Calculations on methoxo(methyl)bis(methylcyclopentadienyl)hafnium adsorbed on a full inhibitor layer of (dimethylamino)trimethylsilane (bound by SiMe3(NMe2) + H* → SiC3H9* + C2H7N; 2.5 per nm²), less one molecule per cell, on a-HfO2 with an OH site density of 6.7 sites/nm² (1.19 nm² cell, gas at 10 Pa) with transition-state theory on ωB97M-V//r2SCAN+rVV10 (remark: not checked against measurements; one patch of a glass that a learned potential made; with estimated vibrations) yield a log10 of the fractional coverage of physisorbed or chemisorbed intact molecules in equilibrium with the gas at 250 °C, not counting reactions of -2.8. Calculations on tetrakis(ethylmethylamido)hafnium adsorbed on a full inhibitor layer of 3-hexyne (bound by hexyne → C6H9* + ½ H2; 2.7 per nm²) on bare Cu(111) (1.48 nm² cell, gas at 10 Pa) with transition-state theory on optB88-vdW//r2SCAN+rVV10 (remark: not checked against measurements; with estimated vibrations) yield a log10 of the fractional coverage of physisorbed or chemisorbed intact molecules in equilibrium with the gas at 250 °C, not counting reactions of -7.5. Calculations on (cyclopentadienyl)tris(dimethylamido)hafnium adsorbed on a full inhibitor layer of trichloro(propyl)silane (bound by Si(nPr)Cl3 → SiC3H7Cl* + 2 Cl*; 1.3 per nm²) on Ru (0001), bare (1.57 nm² cell, gas at 10 Pa) with transition-state theory on optB88-vdW//r2SCAN+rVV10 (remark: not checked against measurements; with estimated vibrations) yield a log10 of the fractional coverage of physisorbed or chemisorbed intact molecules in equilibrium with the gas at 250 °C, not counting reactions of 0.0. With transition-state theory on r2SCAN+rVV10, we obtain for (benzene)(1,3-cyclohexadiene)ruthenium adsorbed on W (110), bare (1.13 nm² cell, gas at 10 Pa) (remark: crowded by its periodic images; the adsorbed molecule has a nearly broken bond) a log10 of the fractional coverage of physisorbed or chemisorbed intact molecules in equilibrium with the gas at 250 °C, not counting reactions of 0.0. Calculations on tetrakis(dimethylamido)hafnium adsorbed on a full inhibitor layer of butylphosphonic acid (bound by BuPO3H2 + OH* → PC4H10O3* + H2O; 3.4 per nm²), less one molecule per cell, on a-SiO2 with an OH site density of 4.1 sites/nm² (1.45 nm² cell, gas at 10 Pa) with transition-state theory on HSE06-D3(BJ)//r2SCAN+rVV10 (remark: not checked against measurements; one patch of a glass that a learned potential made; the slab has a lower form; with estimated vibrations) yield a log10 of the fractional coverage of physisorbed or chemisorbed intact molecules in equilibrium with the gas at 250 °C, not counting reactions of -6.0. With transition-state theory on r2SCAN+rVV10, we obtain for bis(ethylbenzene)molybdenum adsorbed on a full inhibitor layer of acetylacetone (enol) (bound by Hacac → C5H7O2* + ½ H2; 3.4 per nm²), less one molecule per cell, on pristine (100) surface of TiN (1.78 nm² cell, gas at 10 Pa) (remark: not checked against measurements; its electronic state is in doubt; with estimated vibrations) a log10 of the fractional coverage of physisorbed or chemisorbed intact molecules in equilibrium with the gas at 250 °C, not counting reactions of -8.3. Calculations on Mo(CO)6 adsorbed on a full inhibitor layer of HCOOH (bound by HCOOH → CHO2* + ½ H2; 7.2 per nm²), less one molecule per cell, on Mo (110), bare (1.54 nm² cell, gas at 10 Pa) with transition-state theory on optB88-vdW//r2SCAN+rVV10 (remark: not checked against measurements; with estimated vibrations) yield a log10 of the fractional coverage of physisorbed or chemisorbed intact molecules in equilibrium with the gas at 250 °C, not counting reactions of -5.9. Calculations on bis(cyclopentadienyl)dimethylhafnium adsorbed on Si(100) (2×1) reconstructed surface with every dimer atom capped by one H (1.18 nm² cell, gas at 10 Pa) with transition-state theory on ωB97M-V//r2SCAN+rVV10 (remark: not checked against measurements) yield a log10 of the fractional coverage of physisorbed or chemisorbed intact molecules in equilibrium with the gas at 250 °C, not counting reactions of -7.8.